Q: What does hybrid DFT (HSE06) give for a neutral copper interstitial defect (Cuᵢ) in K₄RhO₅ in I4 (30-atom supercell) (remark: doubtful)?
A: The computed maximum gap around the Fermi energy is 0.809 eV.

Q: What does DFT (r2SCAN) give for a neutral aluminum antisite on the platinum site (AlPt) in Sr₃Pt₄Al₄ in I-42m (33-atom supercell)?
A: The density of states N(E) averaged over approximately EF ± 0.4 eV is 0.407 states/eV per atom.

Q: What does HSE12s give for a selenium-on-tellurium substitution (SeTe) (4-fold site) in Hf₃PTe₃ in P2₁/m (1 of 12 replaced)?
A: The density of states N(E) averaged over approximately EF ± 0.4 eV is 0.293 states/eV per atom.

Task: estimate the rVV10 result for a freestanding sheet of VSn₂PtS₈ in Cm (1-layer-thick film).
Answer: cleaving energy 0.37 J/m2

Q: What does DFT (r2SCAN) give for a neutral Sn-on-Rh antisite (site 1 of 3) in Sr2Rh4Ga3Sn in P-4m2 (30-atom cell)?
A: The mean radial shift ⟨Δr⟩ of the defect's first neighbours (negative if inward) is 0.201 Å and the maximum atomic displacement in the host lattice is 0.224 Å.

Task: estimate the DFT-PBEsol result for a (010) film of NbW (about 11 Å thick ({100} on the underlying cubic axes), with Re for the outermost W).
Answer: density of states N(E) averaged over approximately EF ± 0.2 eV 0.934 states/eV per atom

Task: estimate the DFT (r2SCAN) result for Pt substituting for Pd in B2 PdAl in Pm-3m (1 in 16).
Answer: energy of substitution -0.29 eV

Q: What does DFT (r2SCAN) give for a calcium-on-hafnium substitution (CaHf) (4-fold site) in Hf₃Ge₂ in P4/mbm (1 of 18 replaced)?
A: The density of states N(E) averaged over approximately EF ± 0.4 eV is 0.566 states/eV per atom.

Task: estimate the DFT (LDA) result for a vanadium-on-chromium substitution in Cr₂AlB₂ MAB phase (with 10% vanadium).
Answer: density of states N(E) averaged over approximately EF ± 0.4 eV 0.624 states/eV per atom

Task: estimate the hybrid DFT (HSE06) result for a neutral vanadium antisite on the nickel site in Ni₂VPO₇ in Cm (33-atom supercell).
Answer: computed maximum gap around the Fermi energy 2.232 eV, computed HOMO-LUMO gap 2.232 eV, total magnetic moment per cell 13 Bohr magnetons and maximum site-projected spin moment 1.770 Bohr magnetons

Task: estimate the r2SCAN+rVV10 result for the (110) facet of WCr₈ in I4/mmm (6.1-Å-thick slab).
Answer: density of states N(E) averaged over approximately EF ± 0.2 eV 1.066 states/eV per atom

Task: estimate the hybrid DFT (HSE06) result for Y₂Au₂Pb in P4₂/mnm (remark: doubtful: it includes the strain energy of another functional's geometry).
Answer: enthalpy of formation -0.87 eV per atom